Simulation summary

Within PBEsol, Ge7Si in C2/m is found to have a minimum interatomic distance excluding H atoms of 2.403 Å.
Within r2SCAN+D3(BJ), a thin (110)-oriented layer of indium phosphide (slab thickness of about 8 Å) is found to have a calculated minimum vertical band gap of 1.667 eV.
Cu substituting for Zn (CuZn) in MgZnO2 in Pmc21 (substituted fraction x = 1/8) was studied in HSEsol, where its calculated gap between the highest occupied and lowest unoccupied levels equals 2.996 eV, its cell spin magnetic moment equals 1 μ_B and its highest spin moment of any atom equals 0.758 μ_B.
Within PBE+D3(BJ), rhombohedral molybdenum disulfide is found to have an a-axis lattice constant of 3.152 Å, a unit-cell parameter c of 17.95 Å, a theoretical density of 5.163 g/cm3, a mean nearest-neighbour distance of 2.399 Å and an average layer-to-layer distance of 5.983 Å. Measurements on it find a = 3.16, c = 18.45 Å (rhombohedral) and a density of 5.0098 g/cm³ (3R, single crystal).